DFT results

bixbyite In$_2$O$_3$ (Ia$\bar{3}$), interstitial nickel atom (Ni$_{\mathrm{i}}$), defect charge of +4; HSE06; on-site force constant of Ni along the softest direction: 34.2 eV/Å²; middle eigenvalue of the on-site force-constant matrix of Ni: 36.8 eV/Å²; on-site force constant of Ni along the stiffest direction: 36.8 eV/Å²